We ran GGA-PBE on Ba$_{2}$ZrSnO$_{6}$ [#123] and found that its average electron effective mass is 0.31 mₑ.
We ran r²SCAN on Ti$_{2}$SiGeO$_{8}$ [#44] and found that its average electron effective mass is 1.40 mₑ.
When WMoSe$_{4}$ [#12] (uniaxial strain ∥ [010]: -4.5%) is calculated with optB88-vdW (remark: doubtful), the average electron effective mass is 0.47 mₑ.
When AgCu$_{5}$I$_{6}$ [#6] (ε = +1.5% along [010], all other strain components zero) is calculated with GFN1-xTB (tight binding), the average electron effective mass is 0.20 mₑ.
When AgCu$_{2}$Al$_{3}$O$_{6}$ [#12] (-0.5% (001) biaxial strain) is calculated with GGA-PBEsol, the average electron effective mass is 0.62 mₑ.
When a nanosheet of W$_{2}$SSe$_{3}$ (in-plane uniaxial ε = +3%, ⊥ shortest lattice translation) is calculated with PW91, the average electron effective mass is 0.32 mₑ.
When In$_{3}$Ga$_{3}$P$_{5}$As [#156] is calculated with r²SCAN, the average electron effective mass is 0.09 mₑ.
When Li2SrGeS4 [I-42m] (+1.6% biaxial strain in the (001) plane) is calculated with LDA, the average electron effective mass is 0.41 mₑ.
We ran r²SCAN on spinel disodium molybdate and found that its average electron effective mass is 5.12 mₑ.
We ran r²SCAN on Pb$_{3}$ZrSn$_{2}$O$_{9}$ [#123] and found that its average electron effective mass is 0.36 mₑ.
When Sr$_{2}$HfSnO$_{6}$ [#123] is calculated with GGA-PBE (remark: doubtful), the average electron effective mass is 0.31 mₑ.
We ran GGA-PBE on Mg$_{5}$ZnO$_{6}$ [#12] and found that its average electron effective mass is 0.33 mₑ.
We ran GGA-PBEsol on In$_{4}$Al$_{3}$P$_{3}$As$_{4}$ [#160] (+1% (0001) biaxial strain) and found that its average electron effective mass is 0.05 mₑ.
When half-Heusler ScPdSb [#216] is calculated with LDA, the average electron effective mass is 0.82 mₑ.
We ran GGA-PBEsol on HfSnO$_{4}$ [#65] (uniaxial strain ∥ [010]: -1%) and found that its average electron effective mass is 0.33 mₑ.
We ran GGA-PBEsol on disodium selenite [#150] and found that its average electron effective mass is 1.16 mₑ.